DFT results

Formula & Symmetry & Theory & Mean Ca Bader volume [Å3] & Mean Ag Bader volume [Å3] & Mean Al Bader volume [Å3] \\
\hline
Ag$_4$Al$_5$Ca$_2$ & Immm, no. 71 & r²SCAN & 14.3 & 25.9 & 18.1 \\